First-principles data

According to DFT-r2SCAN, Ni9Te2S4 [No. 150] has a shear modulus of 52 GPa and a Young's modulus of 136 GPa.
According to DFT-r2SCAN, cobalt diarsenide (CoAs2) [No. 205] has a formation energy of -0.07 eV/atom. In experiments on CoAs2 (marcasite, Pnnm), the formation enthalpy is -22 kcal/mol, or -0.318 eV/atom (298 K).